Compound & Space group & Case & Theory & Remark & Result \\
\hline
titanium aluminide & P4/mmm & CuAu-type (L1_0), balanced biaxial tension within (100), zero stress normal to the plane & DFT-r2SCAN & run without spin, though a magnetic state lies lower at the highest stress & stiffness of the softest long-wavelength acoustic mode at 9% biaxial strain 15.4 GPa \\
tungsten carbide & P-6m2 & WC-type crystal, 1D strain normal to (0001), transverse cell dimensions held constant & DFT-r2SCAN & past the first instability in r2SCAN & effective elastic modulus of the slowest sound wave at tensile strain ε = 15% 120.1 GPa; effective elastic modulus of the slowest sound wave at tensile strain ε = 18% 82.9 GPa; effective elastic modulus of the slowest sound wave at tensile strain ε = 21% 49.7 GPa \\
Mo$_3$Al & Pm-3n & Cr$_3$Si-type crystal, [100] tensile test, cell otherwise free to relax & DFT-r2SCAN & - & effective elastic modulus of the slowest sound wave at tensile strain ε = 12.5% 63.7 GPa; effective elastic modulus of the slowest sound wave at tensile strain ε = 17.5% 45.1 GPa \\
vanadium disilicide & P6$_2$22 & C40 crystal, shear plane (11-21), shear direction [-12-1-3], cell otherwise free to relax & DFT-r2SCAN & - & effective elastic constant of the slowest sound wave at shear strain γ = 21% 5.0 GPa \\
CdS & F-43m & in tension along [100], other stresses relaxed & DFT-r2SCAN & - & effective elastic modulus of the slowest sound wave at tensile strain ε = 20% 0.6 GPa \\
titanium nitride & Fm-3m & sheared along [11-2] on (111), cell otherwise free to relax & DFT-r2SCAN & - & effective elastic constant of the slowest sound wave at shear strain γ = 14% 127.4 GPa \\
Ti$_2$AlC & P6$_3$/mmc & MAX phase, [2-1-10] shear in the (0001) plane with the other five stress components relaxed & DFT-r2SCAN & - & effective elastic constant of the slowest sound wave at shear strain γ = 12.2% 32.2 GPa \\
tungsten & Pm-3n & A15 crystal, shear plane (001), shear direction [110], cell otherwise free to relax & DFT-r2SCAN & - & effective elastic constant of the slowest sound wave at shear strain γ = 17.5% 74.3 GPa; effective elastic constant of the slowest sound wave at shear strain γ = 24.5% 28.3 GPa \\